DFT results

Compound	Space group	System	Functional	Calculated band gap [eV]	experimental value
Ag₈P(110)	I4/mmm, #139	12.1 Å film	HSE12s	0.00	-
PdPt₃Te₇Se	P1, #1	-	DFT (LDA)	0.00	-
Ti₂VAu	Ama2, #40	-	DFT-HSE06	0.00	-
As2O3	P21	sheet, 2 layers	HSE12	5.28	bulk As2O3 (monoclinic, P21/c): band gap = 4.0 eV
SrNi₂Si(100)	Pmmn, #59	4.0 Å film	SG4	0.00	-
Li₂InSbSe₄	I4̄m2, #119	-	HISS	0.00	-
Ca₂AgAu₃Si₂S₈	P2, #3	-	DFT-HSE06	1.86	-
HPbOI	C2/m, #12	free-standing 2D crystal, 2 layers	DFT-HSE06	2.94	-
La₅Ir₂Zn₅	C2/m, #12	-	HSE12s	0.00	-
LiBr	-	(11-20) film, about 8 Å thick	PBEsol+D3(BJ)	5.04	-
TiCo₂NiSi₂(010)	P2₁/m, #11	7.3 Å film	DFT-HSE06	0.00	-
Hf₂Zr₂SO₅	P1, #1	-	DFT-r2SCAN	0.00	-
Sb₂NiCS₂	Cm, #8	-	optPBE-vdW	0.00	-
K₂Mg₂Si₂O₇(101̄0)	P3̄1m, #162	8.8 Å film	DFT (LDA)	3.66	-
LiMgCl₂Br(010)	P2₁/m, #11	7.5 Å film	WC	5.40	-
Y2IrNi	P21/m	(010) surface, 8.1 Å film	HISS+SOC	0.00	-
HfZr4SSe9	Cm	-	HSE06+D3(BJ)	1.01	-
AuCu₅(100)	Cmmm, #65	7.3 Å film	r2SCAN+SOC	0.00	-
La₂NiAl₄Ge₂(100)	I4/mmm, #139	4.2 Å film	r2SCAN+rVV10	0.00	-
CaLi4P2	C2/m	-	DFT-HSE06	1.75	-
Ba₄CaAg(110)	P4/mmm, #123	11.6 Å film	r2SCAN+SOC	0.00	-
MnNi₅Zn₆(001)	Immm, #71	5.6 Å film	DFT-r2SCAN	0.00	-
YPo	Fm-3m	(001) surface, 15.6 Å film	DFT-PBEsol	0.00	-
MgAg₂TeSe₄(110)	Imma, #74	11.1 Å film	DFT-PBEsol	0.00	-